Simulation summary

HISS run on monoclinic Ca2Ge4S3Se3 (P2/m, No. 10), at the lattice parameters of Ca2Sn4Se3S3 finished: calculated Eg^dir = 1.266 eV, harmonic mean of the directional hole effective masses = 0.266 m_0